Computed values

LaAuO2 [P2/c, No. 13] by DFT (PBEsol) → heat of formation -2.21 eV/atom